Relaxed structures from a DFT study of interstitial Be at the Sb core of the 90° Shockley partial in GaSb (F-43m)

They can include metastable forms and reference structures, such as a clean host or a free molecule. Learned potentials proposed many of the starting structures, and made any amorphous part.

The defect in the dipole's cell (BeGa288Sb288, charge -2), relaxed in r2SCAN:
577
Lattice="21.2393 -21.3152 0.0118 23.7565 21.3152 -0.032 0 0 17.3492" pbc="T T T"
Sb 22.123 -18.215 0.018
Ga 24.594 -17.315 0.014
Sb 16.965 -14.662 0.013
Sb 24.487 -14.658 0.007
Ga 19.472 -13.767 0.014
Sb 11.876 -11.136 0.014
Sb 19.436 -11.103 0.008
Ga 21.944 -10.217 0.004
Sb 21.97 -7.557 0.005
Ga 16.974 -6.659 -0.003
Ga 24.475 -6.664 0
Ga 31.903 -6.718 -0.004
Ga 9.305 -6.633 0.013
Sb 31.952 -4.083 0.003
Sb 9.215 -3.967 0.017
Sb 24.581 -4.006 0.005
Sb 39.19 -4.044 0.008
Ga 34.438 -3.238 0.046
Ga 4.157 -3.11 0.017
Ga 19.645 -3.116 -0.002
Ga 27.086 -3.105 0.001
Sb 19.993 -0.467 -0.003
Sb 41.351 -0.47 0.017
Sb 27.34 -0.448 0.008
Ga 1.264 0.444 0.045
Ga 29.845 0.458 0.008
Sb 38.34 3.014 0.014
Sb 22.844 3.099 -0.007
Sb 15.514 3.235 -0.006
Ga 33.089 3.81 -0.014
Ga 25.372 4.001 -0.003
Ga 40.823 3.989 -0.002
Ga 17.992 4.056 -0.005
Sb 33.093 6.528 -0.018
Sb 18.064 6.688 -0.007
Sb 25.498 6.659 -0.008
Ga 28.024 7.536 -0.006
Ga 35.62 7.471 -0.011
Ga 20.548 7.569 -0.012
Sb 20.573 10.216 -0.011
Sb 28.064 10.201 -0.009
Ga 15.612 11.061 0.001
Ga 23.062 11.108 -0.015
Ga 30.585 11.078 -0.001
Sb 15.586 13.693 0.027
Sb 23.026 13.761 -0.016
Sb 30.559 13.751 -0.012
Ga 18.044 14.628 -0.011
Ga 25.519 14.651 -0.017
Sb 25.419 17.307 -0.019
Ga 20.402 18.191 -0.007
Sb 3.8 -0.452 0.103
Ga 8.606 0.427 0.076
Ga 38.818 0.356 0.126
Sb 34.838 -0.624 0.173
Ga 14.938 0.677 0.339
Ga 12.653 0.665 1.339
Sb 13.224 -3.872 2
Sb 11.875 3.158 2.02
Sb 28.192 -14.621 2.149
Sb 30.63 -11.09 2.135
Ga 33.13 -10.268 2.146
Sb 33.119 -7.644 2.147
Ga 13.17 -6.563 2.091
Ga 15.85 -3.053 2.14
Sb 31.053 -0.496 2.125
Ga 7.032 4.055 2.12
Ga 14.284 4.153 2.126
Ga 9.418 7.598 2.09
Ga 24.133 18.189 2.148
Sb 18.388 -18.209 2.186
Ga 20.871 -17.306 2.187
Sb 20.751 -14.651 2.177
Ga 15.65 -13.816 2.182
Ga 23.242 -13.762 2.172
Sb 15.647 -11.124 2.17
Sb 23.197 -11.106 2.168
Ga 10.623 -10.187 2.183
Ga 18.168 -10.22 2.179
Ga 25.686 -10.205 2.167
Sb 25.708 -7.555 2.165
Sb 10.634 -7.484 2.175
Sb 18.202 -7.546 2.186
Ga 20.728 -6.667 2.177
Ga 28.202 -6.673 2.152
Ga 35.583 -6.744 2.208
Sb 5.464 -3.976 2.194
Sb 20.846 -4.004 2.186
Sb 28.294 -4.02 2.156
Ga 23.369 -3.101 2.175
Ga 30.789 -3.149 2.166
Ga 38.021 -3.085 2.189
Ga 7.969 -3.027 2.229
Sb 37.452 -0.515 2.216
Sb 16.4 -0.436 2.239
Sb 23.643 -0.446 2.192
Ga 18.89 0.441 2.198
Ga 26.163 0.467 2.179
Ga 42.561 0.456 2.16
Sb 34.305 2.961 2.217
Sb 4.599 3.097 2.171
Sb 19.142 3.097 2.165
Sb 26.614 3.103 2.163
Ga 36.958 3.816 2.174
Ga 21.637 3.999 2.166
Ga 29.197 3.965 2.166
Sb 36.885 6.533 2.159
Sb 29.288 6.636 2.161
Sb 21.759 6.656 2.158
Sb 14.35 6.763 2.156
Ga 31.849 7.461 2.168
Ga 16.846 7.568 2.161
Ga 24.26 7.558 2.159
Sb 16.855 10.199 2.165
Sb 24.305 10.217 2.157
Sb 31.871 10.167 2.159
Ga 19.33 11.1 2.156
Ga 26.811 11.11 2.157
Sb 19.292 13.744 2.154
Sb 26.791 13.773 2.156
Ga 21.769 14.639 2.154
Ga 29.3 14.673 2.159
Sb 21.665 17.286 2.151
Sb 23.819 20.849 2.164
Sb 35.591 -4.115 2.25
Ga 33.588 0.365 2.317
Ga 5.101 0.454 2.256
Sb 7.69 -0.361 2.416
Sb 12.661 -0.384 3.866
Ga 12.076 -2.981 4.222
Ga 38.879 0.408 4.207
Ga 10.671 4.112 4.22
Sb 10.657 6.741 4.244
Sb 16.981 -14.657 4.344
Sb 24.483 -14.659 4.342
Ga 19.485 -13.764 4.345
Ga 26.959 -13.766 4.333
Sb 11.88 -11.126 4.348
Sb 19.448 -11.104 4.341
Sb 26.908 -11.12 4.33
Ga 14.39 -10.174 4.327
Ga 21.954 -10.217 4.338
Ga 29.389 -10.244 4.311
Sb 21.986 -7.559 4.337
Sb 29.383 -7.613 4.32
Sb 14.405 -7.478 4.301
Ga 31.882 -6.826 4.313
Ga 24.488 -6.657 4.333
Sb 31.892 -4.213 4.309
Sb 39.227 -4.056 4.332
Sb 24.603 -4.002 4.332
Ga 27.109 -3.105 4.324
Sb 27.382 -0.455 4.325
Sb 41.397 -0.464 4.329
Ga 29.897 0.408 4.293
Ga 1.268 0.452 4.346
Sb 30.435 3.039 4.345
Sb 38.358 3.049 4.333
Sb 15.429 3.101 4.271
Sb 22.853 3.104 4.336
Sb 8.207 3.227 4.324
Ga 17.917 3.981 4.326
Ga 25.382 4.01 4.329
Ga 40.847 3.998 4.317
Sb 18.034 6.634 4.324
Sb 25.509 6.672 4.326
Ga 20.521 7.537 4.324
Ga 35.63 7.485 4.326
Ga 13.129 7.61 4.325
Ga 28.036 7.561 4.321
Sb 13.122 10.231 4.325
Sb 20.559 10.189 4.32
Sb 28.087 10.232 4.321
Ga 15.618 11.063 4.332
Ga 23.048 11.091 4.325
Ga 30.616 11.127 4.316
Sb 15.6 13.691 4.341
Sb 23.016 13.746 4.323
Sb 30.624 13.818 4.318
Ga 18.06 14.62 4.329
Ga 25.506 14.638 4.322
Sb 25.398 17.293 4.32
Ga 20.432 18.192 4.325
Sb 22.13 -18.21 4.356
Ga 24.603 -17.31 4.353
Ga 16.949 -6.617 4.352
Ga 9.39 -6.513 4.352
Sb 17.033 -3.943 4.364
Sb 9.415 -3.8 4.357
Ga 34.324 -3.287 4.423
Ga 4.125 -3.123 4.352
Ga 19.604 -3.092 4.352
Sb 3.777 -0.462 4.358
Sb 19.943 -0.443 4.436
Ga 15.143 0.428 4.387
Ga 22.477 0.457 4.39
Ga 33.071 3.848 4.396
Sb 33.096 6.556 4.37
Ga 8.798 0.661 4.691
Sb 33.897 -0.687 4.817
Ga 11.076 0.653 5.695
Sb 31.268 -0.637 6.285
Sb 37.786 -0.482 6.415
Sb 11.819 3.144 6.368
Ga 9.428 7.582 6.433
Sb 18.376 -18.211 6.527
Ga 20.865 -17.312 6.527
Sb 20.746 -14.654 6.519
Sb 28.19 -14.612 6.517
Ga 15.705 -13.757 6.508
Ga 23.239 -13.768 6.515
Sb 15.673 -11.084 6.492
Sb 23.194 -11.11 6.51
Sb 30.634 -11.097 6.476
Ga 10.624 -10.183 6.515
Ga 18.193 -10.205 6.507
Ga 25.683 -10.213 6.497
Ga 33.121 -10.237 6.505
Sb 25.704 -7.562 6.501
Sb 33.117 -7.613 6.506
Sb 10.632 -7.485 6.519
Sb 18.226 -7.541 6.502
Ga 35.608 -6.784 6.525
Ga 20.75 -6.662 6.504
Ga 28.198 -6.691 6.491
Ga 13.165 -6.564 6.49
Sb 5.438 -4.013 6.509
Sb 20.871 -4.004 6.501
Sb 28.276 -4.047 6.493
Sb 13.21 -3.871 6.48
Ga 30.768 -3.221 6.457
Ga 7.929 -3.058 6.506
Ga 23.398 -3.101 6.502
Ga 37.988 -3.148 6.483
Sb 23.732 -0.453 6.518
Ga 26.244 0.467 6.504
Ga 42.583 0.456 6.495
Sb 4.597 3.111 6.514
Sb 19.113 3.089 6.503
Sb 26.614 3.113 6.498
Ga 14.302 4.012 6.457
Ga 21.624 3.992 6.497
Ga 29.173 3.992 6.481
Ga 37.058 3.964 6.504
Ga 7.042 4.067 6.52
Sb 36.955 6.637 6.494
Sb 14.328 6.663 6.476
Sb 21.75 6.653 6.496
Sb 29.28 6.659 6.492
Ga 16.816 7.53 6.488
Ga 24.256 7.548 6.493
Ga 31.822 7.528 6.502
Sb 16.845 10.169 6.493
Sb 24.3 10.206 6.492
Sb 31.86 10.211 6.495
Ga 19.326 11.07 6.49
Ga 26.807 11.094 6.49
Sb 19.301 13.714 6.485
Sb 26.779 13.754 6.489
Ga 21.772 14.638 6.494
Ga 29.287 14.641 6.484
Sb 21.679 17.291 6.493
Ga 24.147 18.199 6.497
Sb 23.871 20.865 6.513
Sb 35.584 -4.16 6.553
Ga 15.798 -3.01 6.555
Sb 7.348 -0.44 6.612
Ga 4.871 0.448 6.564
Ga 18.64 0.451 6.59
Sb 34.534 3.029 6.562
Sb 16.044 -0.348 6.741
Ga 35.315 0.451 6.734
Sb 11.074 -0.415 8.202
Ga 30.123 0.435 8.539
Ga 29.412 -10.202 8.645
Sb 14.441 -7.526 8.637
Sb 39.219 -4.088 8.637
Ga 11.709 -3.01 8.551
Sb 27.529 -0.451 8.609
Ga 38.889 0.4 8.617
Sb 30.473 3.082 8.619
Ga 10.684 4.091 8.556
Sb 10.647 6.719 8.602
Ga 13.128 7.571 8.641
Sb 13.121 10.199 8.649
Ga 18.061 14.589 8.647
Sb 22.129 -18.212 8.7
Ga 24.6 -17.311 8.692
Sb 16.974 -14.651 8.686
Sb 24.492 -14.653 8.684
Ga 19.482 -13.759 8.689
Ga 26.956 -13.716 8.674
Sb 11.882 -11.112 8.689
Sb 19.444 -11.095 8.683
Sb 26.921 -11.075 8.669
Ga 14.404 -10.205 8.665
Ga 21.953 -10.209 8.679
Sb 29.43 -7.559 8.659
Sb 21.984 -7.549 8.679
Ga 16.978 -6.652 8.673
Ga 24.492 -6.654 8.673
Ga 31.924 -6.699 8.672
Ga 9.305 -6.631 8.69
Sb 31.972 -4.055 8.66
Sb 9.214 -3.965 8.694
Sb 17.096 -3.99 8.667
Sb 24.612 -3.994 8.674
Ga 4.162 -3.113 8.697
Ga 19.646 -3.111 8.673
Ga 27.126 -3.092 8.659
Sb 19.992 -0.462 8.672
Sb 41.397 -0.47 8.661
Ga 1.287 0.449 8.743
Ga 22.505 0.456 8.659
Sb 38.355 3.041 8.673
Sb 8.268 3.106 8.658
Sb 22.846 3.104 8.667
Sb 15.511 3.235 8.669
Ga 33.083 3.903 8.667
Ga 25.376 4.006 8.664
Ga 40.847 4.001 8.67
Ga 17.987 4.061 8.668
Sb 33.099 6.595 8.655
Sb 18.061 6.693 8.664
Sb 25.497 6.664 8.665
Ga 28.023 7.541 8.664
Ga 35.634 7.504 8.659
Ga 20.546 7.572 8.665
Sb 20.572 10.217 8.666
Sb 28.063 10.204 8.665
Ga 15.617 11.035 8.662
Ga 23.062 11.107 8.662
Ga 30.585 11.082 8.673
Sb 15.6 13.661 8.674
Sb 23.029 13.759 8.663
Sb 30.558 13.754 8.664
Ga 25.522 14.65 8.663
Sb 25.425 17.305 8.664
Ga 20.418 18.182 8.655
Ga 34.478 -3.27 8.767
Sb 3.815 -0.453 8.793
Ga 8.604 0.426 8.754
Ga 14.932 0.678 9.017
Sb 34.973 -0.681 9.137
Ga 12.65 0.665 10.017
Sb 13.224 -3.87 10.675
Sb 37.57 -0.64 10.654
Sb 11.873 3.157 10.696
Sb 28.191 -14.62 10.826
Ga 23.244 -13.759 10.849
Sb 15.648 -11.121 10.844
Sb 23.202 -11.102 10.844
Sb 30.625 -11.091 10.812
Ga 33.119 -10.264 10.829
Ga 25.692 -10.199 10.842
Sb 33.107 -7.637 10.836
Sb 25.72 -7.547 10.84
Ga 20.733 -6.663 10.848
Ga 28.216 -6.662 10.828
Ga 13.171 -6.561 10.767
Sb 28.314 -4.007 10.828
Ga 38.01 -3.248 10.818
Ga 15.85 -3.052 10.814
Ga 23.383 -3.096 10.837
Ga 30.818 -3.149 10.837
Sb 31.113 -0.497 10.79
Sb 23.7 -0.445 10.829
Ga 26.249 0.458 10.774
Ga 42.539 0.458 10.837
Sb 19.14 3.102 10.838
Sb 26.631 3.103 10.821
Ga 36.939 3.828 10.829
Ga 21.637 4.003 10.838
Ga 29.21 3.96 10.818
Ga 7.032 4.055 10.797
Ga 14.283 4.151 10.802
Sb 36.885 6.544 10.825
Sb 29.294 6.635 10.823
Sb 21.758 6.66 10.835
Sb 14.35 6.761 10.833
Ga 9.416 7.597 10.767
Ga 16.846 7.564 10.835
Ga 24.26 7.559 10.834
Sb 16.856 10.193 10.838
Sb 24.304 10.217 10.834
Sb 31.87 10.179 10.838
Ga 19.329 11.098 10.835
Ga 26.811 11.108 10.834
Sb 19.29 13.743 10.836
Sb 26.791 13.77 10.835
Ga 21.767 14.636 10.83
Ga 29.301 14.67 10.838
Sb 21.661 17.285 10.826
Ga 24.13 18.19 10.827
Sb 23.802 20.849 10.845
Sb 18.389 -18.206 10.864
Ga 20.875 -17.303 10.865
Sb 20.752 -14.648 10.855
Ga 15.653 -13.813 10.854
Ga 10.624 -10.183 10.863
Ga 18.17 -10.218 10.853
Sb 10.635 -7.482 10.852
Sb 18.206 -7.543 10.859
Ga 35.607 -6.859 10.876
Sb 35.598 -4.253 10.919
Sb 5.465 -3.979 10.875
Sb 20.856 -4 10.854
Ga 7.969 -3.028 10.909
Sb 16.399 -0.435 10.912
Ga 18.887 0.446 10.87
Ga 5.106 0.454 10.944
Sb 34.281 3.012 10.875
Sb 4.6 3.096 10.85
Ga 31.848 7.479 10.853
Ga 33.568 0.437 11.045
Sb 7.693 -0.362 11.098
Sb 12.663 -0.385 12.544
Ga 12.078 -2.982 12.899
Ga 38.718 0.393 12.944
Ga 29.878 0.476 12.9
Sb 15.431 3.1 12.946
Ga 10.671 4.111 12.896
Sb 10.656 6.739 12.919
Sb 22.131 -18.209 13.034
Ga 24.605 -17.305 13.029
Sb 16.964 -14.674 13.019
Sb 24.486 -14.653 13.018
Ga 19.473 -13.775 13.021
Ga 26.964 -13.754 13.008
Sb 11.881 -11.134 13.024
Sb 19.441 -11.112 13.015
Sb 26.919 -11.104 13.006
Ga 14.388 -10.179 13.003
Ga 21.949 -10.222 13.012
Ga 29.403 -10.215 12.987
Sb 21.983 -7.562 13.009
Sb 29.411 -7.575 12.999
Sb 14.406 -7.481 12.975
Ga 24.485 -6.657 13.003
Ga 31.906 -6.733 13.003
Ga 16.949 -6.618 13.025
Ga 9.39 -6.515 13.03
Sb 31.949 -4.097 13.01
Sb 24.603 -4 12.999
Sb 39.206 -4.047 13.033
Sb 17.036 -3.944 13.035
Sb 9.417 -3.803 13.034
Ga 4.12 -3.123 13.029
Ga 19.608 -3.092 13.019
Ga 27.112 -3.102 12.992
Sb 3.763 -0.463 13.036
Sb 41.286 -0.473 12.956
Sb 27.378 -0.445 12.973
Ga 1.248 0.45 13.029
Ga 22.503 0.452 13.03
Sb 38.315 3.043 12.99
Sb 22.858 3.102 13.001
Sb 30.442 3.08 13.019
Sb 8.208 3.226 13
Ga 17.918 3.984 13.002
Ga 25.388 4.001 12.991
Ga 40.825 3.978 12.989
Sb 18.034 6.638 13.003
Sb 33.093 6.557 13.049
Sb 25.512 6.665 12.995
Ga 20.521 7.54 13.003
Ga 28.041 7.549 12.992
Ga 35.627 7.475 13.006
Ga 13.128 7.608 13
Sb 13.121 10.229 13
Sb 20.555 10.194 13.002
Sb 28.09 10.223 12.995
Ga 15.626 11.035 13.016
Ga 23.045 11.093 13.003
Ga 30.616 11.124 13
Sb 15.609 13.655 13.035
Sb 23.01 13.748 13.003
Sb 30.625 13.815 12.997
Ga 18.052 14.623 13.011
Ga 25.502 14.637 12.999
Sb 25.391 17.293 12.999
Ga 20.414 18.191 12.991
Ga 34.429 -3.252 13.067
Sb 34.79 -0.634 13.097
Sb 19.961 -0.443 13.093
Ga 15.146 0.427 13.062
Ga 33.093 3.854 13.1
Ga 8.802 0.661 13.369
Ga 11.08 0.654 14.372
Sb 11.822 3.145 15.043
Sb 30.769 -0.614 15.135
Ga 14.304 4.012 15.132
Sb 14.33 6.661 15.149
Ga 9.428 7.582 15.107
Sb 18.353 -18.219 15.2
Ga 20.849 -17.322 15.198
Sb 20.735 -14.664 15.194
Sb 28.19 -14.611 15.191
Ga 15.676 -13.792 15.186
Ga 23.23 -13.776 15.189
Sb 15.659 -11.11 15.167
Sb 23.184 -11.12 15.184
Sb 30.632 -11.096 15.15
Ga 10.624 -10.193 15.193
Ga 18.179 -10.22 15.181
Ga 25.672 -10.224 15.171
Ga 33.117 -10.233 15.174
Sb 18.218 -7.553 15.175
Sb 25.683 -7.576 15.176
Sb 33.112 -7.608 15.179
Sb 10.634 -7.492 15.194
Ga 35.607 -6.798 15.206
Ga 20.741 -6.67 15.176
Ga 28.174 -6.712 15.168
Ga 13.166 -6.568 15.165
Sb 35.59 -4.181 15.228
Sb 28.226 -4.073 15.175
Sb 5.437 -4.014 15.183
Sb 20.864 -4.011 15.171
Sb 13.213 -3.874 15.154
Ga 30.715 -3.265 15.178
Ga 7.928 -3.058 15.18
Ga 23.39 -3.108 15.171
Ga 37.971 -3.118 15.194
Ga 15.802 -3.012 15.228
Sb 23.716 -0.458 15.179
Sb 37.708 -0.461 15.214
Ga 4.87 0.448 15.234
Ga 42.481 0.439 15.163
Ga 26.218 0.474 15.161
Sb 34.488 2.852 15.215
Sb 4.599 3.111 15.187
Sb 19.117 3.088 15.175
Sb 26.604 3.114 15.172
Ga 36.999 3.886 15.196
Ga 21.629 3.986 15.168
Ga 29.162 3.987 15.171
Ga 7.042 4.069 15.194
Sb 21.753 6.648 15.168
Sb 36.924 6.579 15.172
Sb 29.28 6.653 15.17
Ga 16.818 7.53 15.172
Ga 24.259 7.541 15.165
Ga 31.826 7.511 15.19
Sb 16.844 10.17 15.187
Sb 24.301 10.201 15.166
Sb 31.861 10.198 15.176
Ga 19.321 11.083 15.171
Ga 26.808 11.088 15.164
Sb 19.286 13.731 15.176
Sb 26.779 13.749 15.163
Ga 21.76 14.646 15.169
Ga 29.285 14.641 15.159
Sb 21.657 17.3 15.171
Ga 24.129 18.203 15.168
Sb 23.804 20.864 15.172
Sb 7.347 -0.441 15.285
Ga 33.302 -0.434 15.326
Ga 18.656 0.448 15.256
Be 35.466 0.488 15.278
Sb 16.056 -0.35 15.412
Sb 11.076 -0.416 16.875
Ga 11.711 -3.012 17.224
Ga 10.685 4.093 17.229
Ga 26.951 -13.722 17.348
Sb 26.914 -11.083 17.344
Ga 14.396 -10.219 17.339
Ga 29.404 -10.212 17.319
Sb 29.412 -7.573 17.333
Sb 14.438 -7.536 17.311
Sb 17.095 -3.995 17.341
Ga 22.505 0.452 17.335
Sb 8.27 3.107 17.331
Sb 30.429 3.064 17.323
Sb 10.648 6.721 17.275
Ga 13.131 7.571 17.311
Sb 13.125 10.199 17.314
